In-Ga-O in the amorphous phase (In:Ga at. ratio 1:5), Ga atom (neighbours O at 1.80, 1.84 and 1.91 Å; nearest metal Ga at 2.77 Å; 1.78 Å from the defect) with the most spin in its sphere at an O vacancy (charge +1; the missing O was bonded to 3 Ga; nearest metals Ga at 1.7 Å, Ga at 1.8 Å, Ga at 2.3 Å, Ga at 2.7 Å and Ga at 3.4 Å)
functional: HSE06 on r²SCAN geometries
remark: a learned potential made the glass; the structure isn't a minimum in HSE06; this form is never the stable one in HSE06
Ns↑ − Ns↓ in the atom's PAW sphere: 0.073 electrons
p-projected spin density integrated over the atomic PAW sphere: 0.085 electrons
d-projected spin population within the atomic PAW sphere: 0.009 electrons

amorphous InGaZnO₄ quenched at 270 K/ps, O atom (neighbours Zn at 1.92 Å (which has 4 O), Zn at 1.97 Å (5 O), Zn at 2.07 Å (5 O), In at 2.13 Å (5 O); 2.47 Å from the defect) at interstitial H (charge 0; as H on metal; nearest metals Zn at 1.8 Å, Ga at 2.0 Å, Zn at 2.7 Å, In at 3.1 Å and Ga at 3.1 Å)
functional: HSE06 on r²SCAN geometries
remark: a learned potential made the glass; the structure isn't a minimum in HSE06; this form is never the stable one in HSE06
Ns↑ − Ns↓ in the atom's PAW sphere: 0.003 electrons
p-projected spin density integrated over the atomic PAW sphere: 0.066 electrons